Calculated properties

formula & case & method & Wiberg bond order (WBO) of the vanadium–oxygen bond to the leaving group & q$_{IAO}$(central V) [e] & IAO atomic charge on the departing O atom [e] & V-Cl Wiberg bond order (new bond) \\
\hline
the first intermediate in the aqueous cleavage of the V-O bond of VO(OH)2-OVO(OH)2 (a cluster model of V2O5) by HCl & 3 further explicit waters, etchant at 1 mol/L, its parts already together, a path on which the metal first binds the new group; at this point: with the bond whole and a new group other than water on the metal & ωB97M-V/SMD//B3LYP-D4 & 0.78 & 1.34 & -0.77 & 0.74 \\